Calculated properties

## As2Te3 (Ia-3)
HSE results
calculated direct band gap: 1.19 eV
experimental value: As2Te3 (C2/m): band gap 1.0 eV (298 K)

## Li2C2 (Immm)
HSE results
calculated direct band gap: 4.73 eV

## KAg4Fe3F14 (R-3m)
r²SCAN results
calculated direct band gap: 0.47 eV

## GaBAs2 (I-42d)
HSE results
calculated direct band gap: 1.61 eV